Computed values

PBEsol ΔSCF on r2SCAN geometries gives B on Si's site next to a vacancy of N in β-Si3N4 in P63/m (charge +2, on the N site with 3 Si at 1.73 Å, atom: N with 1 B at 1.47 Å and 2 Si at 1.76 Å, 1.5 Å from the defect) (remark: such values missed their lab check) a N 1s binding energy shift with respect to the corresponding site in the pristine bulk of 1.07 eV and a N 1s core-level binding energy shift relative to the average over N sites in the perfect crystal of 1.17 eV.
r2SCAN ΔSCF on r2SCAN+rVV10 geometries gives an N atom (in C7H10HfN; bonded to 2 C and Hf; accepting an H bond from O) of the adsorbed product of the step O-Hf(C5H5)(NMe2)2* → O-Hf(C5H5)(NMeCH2)* + HNMe2 (earlier: HfCp(NMe2)3 binds at O-H and loses NMe2 as HNMe2) on hydroxylated α-cristobalite SiO2(101) (single silanols, 4.9 OH/nm²) (at a coverage of 0.61/nm²) (remark: not checked against measurements; the product may have lower forms) a N 1s binding energy shift vs. N bound to 2 C and Hf in HfCp(NMe2)3 vapor of -0.24 eV, a ΔBE_initial(N 1s) vs. N bonded to 2 C and Hf in HfCp(NMe2)3(g) of 0.33 eV and a N 1s binding energy shift due to final-state effects (reference: N attached to 2 C and one Hf in an isolated CpHf(NMe2)3 molecule) of -0.57 eV.